cubic In2O3, Zn_In–H_i center, on the In site with 6 O neighbours at a mean 2.19 Å, net spin 1 μB at charge +1 and 0 μB at charge 0, in a metastable form at charge +1; HISS (remark: the host also self-traps holes; such values missed their lab check); vertical photoionization energy for hole emission from charge state +1: 2.30 eV
quartz (SiO2) (space group P3221, No. 154), S_O–Sn_Si center, net spin 0 μB at charge 0 and 1 μB at charge -1; DFT (r2SCAN) (remark: such energies were too low in their lab check); vertical optical ionization energy, electron to the conduction band, initial charge state -1: 3.23 eV; vertical optical emission energy, defect to valence band, charge -1 before capture: 3.38 eV